DFT results

At the r²SCAN+U level, CoAlF5 (Immm) shows a shortest Al–F distance of 1.77 Å and a shortest Co–F distance of 1.94 Å.
At the r2SCAN meta-GGA level, CsK2Np2O7 (P21/m) shows a shortest Np–O distance of 1.89 Å, a shortest K–O distance of 2.63 Å and a shortest Cs–O distance of 3.08 Å.
According to r2SCAN meta-GGA, SrNiN (P4/mmm) has a shortest Ni–N distance of 1.76 Å and a shortest Sr–N distance of 2.70 Å.
According to r²SCAN+U, K2AgCoF6 (C2/m) has a shortest Co–F distance of 1.91 Å, a shortest Ag–F distance of 2.34 Å and a shortest K–F distance of 2.71 Å.